First-principles data

[r²SCAN] palladium gallium selenide Pd6GaSe2 (space group I4mm, #107): ε′(633 nm) = -8.9, imaginary permittivity ε″ at 633 nm = 24
[r2SCAN+rVV10] potassium zinc sulfide K2ZnS2 (space group Ibam, #72): mean Bader charge on potassium atoms = 0.81 e, mean Bader charge on zinc atoms = 0.88 e, mean Bader charge on sulfur atoms = -1.24 e
[r2SCAN+rVV10] At1 Gd1 Te1 (space group Pmmn, #59): E_form = -1.50 eV per atom
[r²SCAN] YNbGa (space group P4/nmm): ħω_p = 3.71 eV, Fermi-surface rms average of vF = 5.39 ×10⁵ m/s, λ × ρ0 = 20.9 ×10⁻¹⁶ Ω m², lowest Drude plasma frequency = 1.51 eV, largest intraband plasma frequency = 4.41 eV, resistivity–mean free path product along the best axis = 15.3 ×10⁻¹⁶ Ω m²
[r2SCAN+U] NaSr2PuO6 (space group P21/c): net magnetic moment μ = 0.10 μB per atom
[r²SCAN] SrOs4Sb12 (space group Im-3): Sr-4d N(EF) per eV per Sr atom = 0.19, Os-5d N(EF) per eV per Os atom = 1.45, Sb-5s N(EF) per eV per Sb atom = 0.019, Sb-5p N(EF) per eV per Sb atom = 0.66
[r2SCAN shifted to the HSE06 gap] mercury beryllium oxide HgBeO2 (space group I-42d, #122): static index of refraction (electronic only) = 2.35, electronic part of the relative permittivity (εel) = 5.51, real part of the complex refractive index at 589 nm = 2.62, long-wavelength Δn = 0.150, optical birefringence at 589 nm = 0.382, photon energy at which the direct absorption coefficient reaches 1 μm⁻¹ = 1.70 eV
[r²SCAN] Zr3MnCo7Ir intermetallic (space group R3m, #160): principal EFG component Vzz at the Mn site = 1.16 ×10²¹ V/m², EFG asymmetry parameter η at the Mn site = 0.00, absolute value of eQV_zz/h at the manganese nucleus = 9.24 MHz, highest NQR transition frequency for Mn = 2.77 MHz
[r²SCAN] platinum boride Pt2B (space group Fm-3m, #225): minimum platinum–boron bond distance d_min = 2.33 Å
[r²SCAN] HfAuGa2 intermetallic (space group P4/mmm, #123): lightness in the CIE L*a*b* color space = 79, CIELAB red-green coordinate a* = -1, CIELAB b* (+ yellow, − blue) = 0.00, CIELAB chroma C* = 1
[r²SCAN] potassium thallium actinium oxide K2TlAcO4 (space group P2/m, #10): minimum thallium–oxygen bond distance d_min = 2.36 Å, minimum actinium–oxygen bond distance d_min = 2.50 Å, minimum potassium–oxygen bond distance d_min = 2.72 Å
[r²SCAN] lanthanum manganese silver germanide LaMnAgGe2 (space group I-4m2, #119): spontaneous magnetization = 0.47 T, electron spin polarisation at εF = -41 %